First-principles data

Formula; Space group; Case; Theory; Remark; Result
NiSi; Pnma; MnP-type structure, axes b < a < c, in biaxial tension in (100), equal strains in the plane, free along its normal; r2SCAN; -; "in-plane normal stress σ_[010] at σ_max (+ for tension) 12.7 GPa; tension-positive in-plane direct stress at right angles to [010] at the highest stress reached 13.0 GPa; d_min(Ni–Ni) at peak stress (neighbor pairs of the unstrained lattice) 2.47 Å; max. Ni-Ni interatomic distance at max. stress (zero-strain neighbor list) 3.03 Å; d_min(Si–Si) at peak stress (neighbor pairs of the unstrained lattice) 2.75 Å; max. Si-Si interatomic distance at max. stress (zero-strain neighbor list) 2.75 Å"
C; Fd-3m; in biaxial tension in (100), equal strains in the plane, free along its normal; r2SCAN; -; "in-plane normal stress σ_[010] at σ_max (+ for tension) 115.2 GPa; tension-positive in-plane direct stress at right angles to [010] at the highest stress reached 115.2 GPa; d_min(C–C) at peak stress (neighbor pairs of the unstrained lattice) 1.79 Å; max. C-C interatomic distance at max. stress (zero-strain neighbor list) 1.79 Å"
Si2 Ti1; Fddd; C54 structure, axes b < a < c, in biaxial tension in (010), equal strains in the plane, free along its normal; r2SCAN; past the first instability in r2SCAN; "in-plane normal stress σ_[100] at σ_max (+ for tension) 14.8 GPa; tension-positive in-plane direct stress at right angles to [100] at the highest stress reached 26.4 GPa; minimum Ti–Si distance at maximum stress among atoms that are neighbors in the unstrained crystal 2.64 Å; maximum Ti–Si bond length at peak stress (bonds as defined in the unstrained crystal) 3.42 Å; d_min(Si–Si) at peak stress (neighbor pairs of the unstrained lattice) 2.55 Å; max. Si-Si interatomic distance at max. stress (zero-strain neighbor list) 3.15 Å"
Li1 Nb1 O3; R3c; LiNbO3-type structure, in biaxial tension in (0001), equal strains in the plane, free along its normal; r2SCAN; past the first instability in r2SCAN; "in-plane normal stress σ_[2-1-10] at σ_max (+ for tension) 11.9 GPa; tension-positive in-plane direct stress at right angles to [2-1-10] at the highest stress reached 11.9 GPa; minimum Li–O distance at maximum stress among atoms that are neighbors in the unstrained crystal 2.15 Å; maximum Li–O bond length at peak stress (bonds as defined in the unstrained crystal) 2.63 Å; minimum Nb–O distance at maximum stress among atoms that are neighbors in the unstrained crystal 1.88 Å; maximum Nb–O bond length at peak stress (bonds as defined in the unstrained crystal) 2.18 Å"
N1 Ta1; P-6m2; WC-type structure, in uniaxial strain normal to (10-10), lateral lattice held; r2SCAN; -; "in-plane normal stress σ_[-12-10] at σ_max (+ for tension) 18.4 GPa; tension-positive in-plane direct stress at right angles to [-12-10] at the highest stress reached 10.1 GPa; minimum Ta–N distance at maximum stress among atoms that are neighbors in the unstrained crystal 2.24 Å; maximum Ta–N bond length at peak stress (bonds as defined in the unstrained crystal) 2.56 Å"
RuAl; Pm-3m; in biaxial tension in (111), equal strains in the plane, free along its normal; r2SCAN; "run without spin, though a magnetic state lies lower at the highest stress; past the first instability in r2SCAN"; "in-plane normal stress σ_[1-10] at σ_max (+ for tension) 37.2 GPa; tension-positive in-plane direct stress at right angles to [1-10] at the highest stress reached 37.2 GPa; minimum Ru–Al distance at maximum stress among atoms that are neighbors in the unstrained crystal 2.41 Å; maximum Ru–Al bond length at peak stress (bonds as defined in the unstrained crystal) 3.03 Å; d_min(Ru–Ru) at peak stress (neighbor pairs of the unstrained lattice) 3.33 Å; max. Ru-Ru interatomic distance at max. stress (zero-strain neighbor list) 3.33 Å"
Rh; Fm-3m; in biaxial tension in (100), equal strains in the plane, free along its normal; r2SCAN; "run without spin, though a magnetic state lies lower at the highest stress; past the first instability in r2SCAN"; "in-plane normal stress σ_[010] at σ_max (+ for tension) 23.5 GPa; tension-positive in-plane direct stress at right angles to [010] at the highest stress reached 23.5 GPa; d_min(Rh–Rh) at peak stress (neighbor pairs of the unstrained lattice) 2.7 Å; max. Rh-Rh interatomic distance at max. stress (zero-strain neighbor list) 2.94 Å"
O2 Si1; P3₁21; α-quartz structure, in uniaxial strain normal to (0001), lateral lattice held; r2SCAN; -; "in-plane normal stress σ_[2-1-10] at σ_max (+ for tension) 13.4 GPa; tension-positive in-plane direct stress at right angles to [2-1-10] at the highest stress reached 13.4 GPa; minimum Si–O distance at maximum stress among atoms that are neighbors in the unstrained crystal 1.74 Å; maximum Si–O bond length at peak stress (bonds as defined in the unstrained crystal) 1.84 Å"